Calculated properties

* hydroxylated α-cristobalite SiO2(101) (single silanols, 4.9 OH/nm²), band of the bend of OH bonded to Si (mixed with the Si-O stretch of OH bonded to Si; the lower in wavenumber of 2 such; one mode per cell) at the reacting site before the step O-HfCl3* + tBuOH → O-HfCl2(OtBu)* + HCl (earlier: HfCl4 binds at O-H and loses Cl as HCl), supercell cross-section 1.6 nm²: rev-vdW-DF2 (remark: such values missed their lab check in r2SCAN+rVV10) ω_harm 858 cm⁻¹
* gas-phase protolysis SiH(N(CH3)2)3 + CH3SH → Si(N(CH3)2)3(SCH3) + H2: transition-state theory with Eckart tunneling on PBE0-D3(BJ)//ωB97X-D3(BJ) (remark: the same calculation in ωB97M-V missed its lab check on rates) log₁₀ of the rate coefficient in cm³ molecule⁻¹ s⁻¹ at 100 °C in the high-pressure limit -37.4, log₁₀ of the rate coefficient in cm³ molecule⁻¹ s⁻¹ at 200 °C in the high-pressure limit -32.7, log₁₀ of the rate coefficient in cm³ molecule⁻¹ s⁻¹ at 300 °C in the high-pressure limit -29.6, log₁₀ of the rate coefficient in cm³ molecule⁻¹ s⁻¹ at 400 °C in the high-pressure limit -27.4
* Si(100)-p(2×2) (clean, buckled dimers), band of the antisymmetric N-C stretch of CH3 bonded to N (mixed with the bend of CH bonded to two C and Hf; rock of CH3 bonded to N; the 3rd highest in wavenumber of 3 such; one mode per cell) at the reacting site after the step HfCp(NMe2)3 → Hf(C5H5)(NMe2)2* + NMe2*, supercell cross-section 1.2 nm²: r²SCAN+rVV10 (remark: not checked against measurements; the product may have lower forms) infrared intensity per cell for polarization perpendicular to the surface 1.7 km/mol
* cubic ZnS, titanium at the zinc position (Ti(Zn)), lowest-energy structure taken separately for each charge: DD-r²SCAN (remark: not checked against measurements) defect relaxation volume for q = 0 8.1 Å³, strain derivative of the formation energy in charge state 0 under tensile biaxial strain in the (001) plane -32 meV/%, strain derivative of the defect formation energy under uniaxial tension along [110], charge state 0 -17 meV/%
* gallium vacancy near the heterointerface of pseudomorphic Al0.25Ga0.75N grown on GaN(0001), 1.6 Å into GaN from interface 2, N-polarity (000-1) face of GaN touching Al0.25Ga0.75N, 4 bonds to N: hybrid DFT (HSE06) (remark: one site in one model; the defect moves or rebonds away from this site) net spin moment, q = +4 1 μ_B, d_min(N–N) across the vacancy, q = +4 1.26 Å, largest Hirshfeld-projected spin on any one atom, an N atom, charge state +4 0.75 μ_B
* cation-anion co-doped m-ZrO2 (P21/c), La on 3.12% of cation sites, H on 1.56% of anion sites, zero external stress, random alloy modelled by one Zr31LaO63H SQS: hybrid DFT (HSE06) (remark: not checked against measurements) one third of the trace of the optical dielectric tensor 4.51
* amorphous In2O3, H atom (neighbours In at 1.92 Å (which has 6 O), In at 1.93 Å (5 O); nearest O at 2.41 and 2.60 Å) at an O vacancy with one H 3.8 Å away (charge -1; as H on metal; the missing O was bonded to 3 In; the metals nearest to the vacant site are In at 1.8 Å, In at 1.9 Å, In at 2.2 Å, In at 3.5 Å and In at 3.5 Å): HSE06 on r²SCAN geometries (remark: such values missed their lab check, which had only other elements; a learned potential made the glass; it may ionize in a larger cell; metals trap two of the electrons, and in HSE06 such forms are almost never as stable as charge +1) ²H quadrupole coupling constant C_Q 0.044 MHz, asymmetry parameter η of the electric field gradient tensor 0.45
* Si DB (SiO2≡Si•) near the SiO2/strained Si0.75Ge0.25(110) interface (Si0.75Ge0.25 lattice-matched to Si), 1.4 Å into the amorphous SiO2 from interface 1, total charge 0, reaction: Si-F + H2O → Si-OH + HF: HISS + transition-state theory with a kT/h prefactor (remark: one path at one site in one model; an end point may not be fully relaxed; not checked against measurements) log10 of the ZPE-corrected reverse rate constant in s⁻¹ at 125 °C 0.5, log10 of the ZPE-corrected reverse rate constant in s⁻¹ at 400 °C 5.8
* a-In-Ga-O (cation ratio In:Ga = 2:1), O atom (of a hydroxyl; neighbours In at 2.26 Å (which has 6 O), In at 2.32 Å (6 O); H at 0.973 Å; 0.97 Å from the defect) at interstitial H (charge +1; as a hydroxyl; nearest metals In at 2.5 Å, Ga at 2.6 Å, In at 2.6 Å, Ga at 2.8 Å and In at 2.8 Å): DFT (r2SCAN) (remark: not checked against measurements; a learned potential made the glass; without the cell's charged background, about 0.2 eV higher per unit of positive charge; with the core hole its sign may differ) initial-state ΔBE(O 1s) vs. the O mean in the defect-free film 0.67 eV, initial-state oxygen 1s core-electron binding energy minus that of the same atom without the defect 0.88 eV
* a-InGaZnO (In:Ga:Zn = 10:1:1), O atom (bonded to 2 In and 1 Ga; to 3 In and 1 Ga without the defect; 2.56 Å from the defect) at an O vacancy holding one H (charge +1; as H on metal; the missing O was bonded to 4 In; nearest metals In at 2.0 Å, In at 2.5 Å, In at 2.6 Å, In at 3.4 Å and In at 4.2 Å): HSE06 on r²SCAN geometries (remark: such values missed their lab check; a learned potential made the glass) ¹⁷O quadrupolar coupling constant C_Q 3.17 MHz
* a-InGaZnO (In:Ga:Zn = 3:1:1), mean spectrum of 8 random O atoms, defect-free, melt-quenched sample 7, broadened by 1 eV, energy scale aligned to the experimental peak of ZnO: r²SCAN with half a core hole (remark: such values missed their lab check; a learned potential made the glass) O K-edge XANES onset energy at σ = 0.25 Mb 531.72 eV, O K-edge XAS centroid (528–548 eV) 538.71 eV, photon energy hν of the single maximum in the O K-edge photoabsorption cross-section 534.8 eV
* AlN(10-10) with one NH2 adsorbed at each top-layer Al site and one H at each top-layer N site, Al atom (bonded to 3 C, and to N of the surface) of intact adsorbed AlMe3, surface coverage 1.08 nm⁻²: r²SCAN ΔSCF on r²SCAN+rVV10 geometries (remark: its lab check passed, but had no case like this; its calibration, in a metal, may not carry over) Al 2p3/2 binding energy (referenced to the vacuum level of the adsorbate-free surface, calibrated to one measured line) 76.25 eV
* zinc-blende GaAs, vacancy–tellurium defect pair (V(Ga)–Te(As)), charge 0, spin 1, about C3v symmetry, nucleus: As with 3 Ga at 2.44 to 2.46 Å, with the most spin, mean of 3 alike: hybrid DFT (HSE06) (remark: the ground state is unsure; probably depends on the cell's size; the isotropic part lacks core polarization; in a test radical the isotropic part was over 25% off the all-electron value) A_iso(⁷⁵As) 183 MHz, ⁷⁵As anisotropic hyperfine constant b (A∥ = a + 2b) 59.4 MHz
* sinoite (Si2N2O), bismuth at the silicon position (Bi(Si)), defect charge 0, electron spin 1/2, point symmetry ~C1: r²SCAN on HSE06 geometries total spin-up minus spin-down population of the Bi atoms 0.22 electrons, total spin-up minus spin-down population of the N atoms 0.46 electrons, total spin-up minus spin-down population of the O atoms 0.30 electrons, total spin-up minus spin-down population of the Si atoms 0.02 electrons
* RhAl (space group Pm-3m), vacancy-mediated magnesium diffusion, Rh-site substitutional–vacancy pair, vacancy also on the Rh site: RPBE on r²SCAN geometries (remark: not checked against measurements; an upper bound; activation energies built on it missed their lab check) migration energy for three-dimensional diffusion 3.32 eV, highest saddle-point energy for solute jumps, relative to the most stable solute–vacancy pair 1.39 eV
* O interstitial in amorphous In-Zn-O (In:Zn = 1:2), site-averaged: HISS (remark: a learned potential made the glass; not checked against measurements; it may sooner change its charge at some sites; a lower hop is often missed) lowest single-hop barrier (charge -2, the spare oxide ion moves on) 0.88 eV
* bare iridium (111) substrate, band of the antisymmetric C-H stretch of CH3 bonded to Al and Ir (the higher in wavenumber of 2 such; one mode per cell) at the reacting site before the step Cl* + AlMe2* → AlMe2Cl (earlier: AlMe2Cl monomer dissociates at its bond to Cl), supercell cross-section 1.0 nm²: rev-vdW-DF2 (remark: such values missed their lab check in r2SCAN+rVV10) ω_harm 2968 cm⁻¹
* a-Ga-Zn-O (cation ratio Ga:Zn = 1:2), Ga atom (bonded to 4 O; 3.76 Å from the defect) at interstitial H (charge -1; as a hydroxyl; nearest metals Zn at 2.4 Å, Zn at 2.4 Å, Zn at 2.7 Å, Zn at 2.9 Å and Ga at 3.3 Å): DFT (r2SCAN) (remark: not checked against measurements; a learned potential made the glass; metals trap two of the electrons, and in HSE06 such forms are almost never as stable as charge +1; includes a lasting rearrangement of the glass; without the cell's charged background, about 0.2 eV higher per unit of positive charge; with the core hole its sign may differ) initial-state ΔBE(Ga 1s) vs. the Ga mean in the defect-free film 0.21 eV, initial-state gallium 1s core-electron binding energy minus that of the same atom without the defect 0.22 eV
* one HCl molecule on free-standing monolayer 1H-MoS2 with a hole of one ring (three Mo and three S columns): HSE06-D3(BJ) on r²SCAN+rVV10 geometries (remark: r2SCAN+rVV10 missed its lab check on the few such cases measured; the empty sheet may be in a higher spin state; one such state, which may not be the lowest) dissociative chemisorption energy relative to the free gas molecule -2.83 eV
* bare, unpassivated (100) TiN, F atom (bonded to Ti of the surface) of the adsorbed product of the step WF6 → WF5* + F*, surface coverage 0.86 nm⁻²: PBEsol ΔSCF on r²SCAN+rVV10 geometries (remark: its lab check passed, but had no case like this; the program warned about the relaxation's electronic state; the product may have lower forms) F 1s core-level binding energy (CLBE, Fermi-level reference, aligned to one measured peak) 683.89 eV
* glassy InGaZnO4, reaction Zn-O + NH3 → Zn-NH2 + H-O of one molecule with one Zn-O bond, at one 1.95 Å bond picked for a low transition state and for a low product, with the attacked Zn bonded to 4 O, and the leaving O to 2 Zn, 1 Ga and 1 In at angles of 90°, 104° and 157° to the bond: transition-state theory on r²SCAN+rVV10 (remark: not checked against measurements; a learned potential made the glass; other bonds change too; may be several orders of magnitude too high; the search is unsure in glasses with a metal; includes the molecule's move from another atom, where it may react more easily; rough, as the saddle's unstable mode wasn't resolved; the attacked bond doesn't fully break; a higher saddle may lie on the way; no tunnelling or back reaction) log₁₀ of the elementary-step rate constant in s⁻¹ once the molecule has reached the bond, at 25 °C -0.6
* single Co adatom on Cu(111) with W in a quarter of its top layer: DFT (PBEsol) (remark: functionals disagree on its spin; the added element's arrangement is assumed) distance to the closest W atom at the transition state for the easiest surface hop 2.23 Å, adatom z coordinate at the saddle point of the easiest hop, with the clean surface's topmost atom at z = 0 1.38 Å, Bader charge in the transition state (TS) of the easiest hop -0.01 e, adatom local spin magnetic moment, magnitude, by Hirshfeld analysis at the saddle of the minimum-barrier hop 0.98 μ_B
* AlAs (space group F-43m), recoiling As atom, bonded to 4 Al, 144-atom cell at 0 K, kicked along [0.17 -1 0.01], 48° from pointing at a bonded neighbour, on a line that passes 1.6 Å from the Al atom 4.4 Å ahead: RPBE molecular dynamics (remark: not checked against measurements) displacement threshold Td for residual damage of any type 13.7 eV
* the reaction NH3* + Cl* → NH2* + HCl* on Al/Ru-terminated RuAl(110): rev-vdW-DF2 (remark: not checked against measurements) surface reaction energy ΔE, each adsorbate in its own cell 1.44 eV
* a free-standing (111) film of 5 cation layers cut from polar orthorhombic (Pca21) ZrO2, polar axis c, with 4 × (O replaced by 2 F) on each face per 46 Å² cell: r²SCAN+rVV10 (remark: not checked against measurements; includes the effect of the field from its faces' net charge) excess stress per surface in the direction of the 7.17 Å cell edge (positive values tensile) -0.31 N/m, excess stress per surface transverse to the 7.17 Å cell edge (positive values tensile) 0.30 N/m, excess shear stress per face along the 7.17 Å cell edge (absolute value) 0.32 N/m
* bare Ru(0001), band of the umbrella of CH3 bonded to N (mixed with the antisymmetric deformation of CH3 bonded to Si; 2 modes per cell) at the reacting site after the step SiMe3* → SiMe2* + Me* (earlier: SiMe3(NMe2) dissociates at its bond to NMe2), 1.0 nm² cell: DFT (PBEsol) (remark: such values missed their lab check in r2SCAN+rVV10; the product may have lower forms) ω_harm (intensity-weighted mean) 1377 cm⁻¹
* lone Zn ad-atom directly on MgO(100), with no layer in between: HSE06+D3(BJ)//r²SCAN+rVV10 (remark: the same calculation in r2SCAN+rVV10 missed its lab check on metal adatoms) energy change on adsorbing an isolated atom on the surface (negative if bound) -0.314 eV
* Au_6 on clean rutile TiO2(110), most stable configuration found, no reaction with the surface: rev-vdW-DF2 (remark: the same calculation in r2SCAN+rVV10 missed its lab check; depends on the slab's thickness) Eb/n relative to isolated adatoms (positive = attractive) 1.51 eV, single-atom removal energy, referenced to an isolated adatom on the surface 1.68 eV, E_form per atom (vs. bulk metal) 1.10 eV, Eb/n relative to isolated gas-phase atoms (positive = bound) 2.27 eV, binding energy relative to separate adsorbed clusters of 4 and 2 atoms (positive if bound) 0.80 eV, binding energy relative to separate adsorbed clusters of 3 and 3 atoms (positive if bound) 1.40 eV
* Si on C's site near the interface of nitrided SiO2 on the polar faces of 4H-SiC, 0.4 Å into the 4H-SiC from interface 2, the C face, (000-1), of 4H-SiC against nitrided SiO2, at a site bonded to 1 O + 3 Si, Fermi level at the VBM of 4H-SiC, against Si and graphite: HISS (remark: one site in one model; includes a wider rearrangement of the stack; not converged with the cell's size; not checked against measurements) formation energy (q = +2) -0.18 eV
* wurtzite BeO (space group P63mc), B on Be's site next to interstitial H, charge -4, C1 symmetry, atom: the defect's H, with 1 B as neighbours: DFT (r2SCAN) (remark: the structure may be metastable in r2SCAN) largest principal self-force constant with all other atoms frozen 28.8 eV/Å², second-largest eigenvalue of the single-atom Hessian (all other atoms frozen) 4.95 eV/Å², smallest eigenvalue of the on-site force-constant matrix with all other atoms held fixed 2.55 eV/Å², decrease in harmonic zero-point energy on replacing hydrogen with deuterium 84 meV
* 1.56 at.% Mn-substituted Si (Fd-3m, impurity density 7.7×10²⁰ cm⁻³), neutral dopant in a -43m configuration, repeated periodically, cell clamped at the dopant-free r2SCAN lattice, SO coupling ignored: LAK on r²SCAN geometries (remark: not checked against measurements; one dopant per cell can't show mixed charge states) number of free carriers per dopant atom in the host bands 0.00
* Si on C's site near the interface of Al2O3 on 4H-SiC(0001), 3.2 Å into the 4H-SiC from interface 2, the C face, (000-1), of 4H-SiC against Al2O3, at a site bonded to 4 Si: HISS (remark: one site in one model; the same calculation in HSE06 missed its lab check) thermodynamic charge-state transition energy (+1/0) measured from the valence band top of 4H-SiC 0.49 eV, thermodynamic charge-state transition energy (0/-2) measured from the valence band top of 4H-SiC 2.81 eV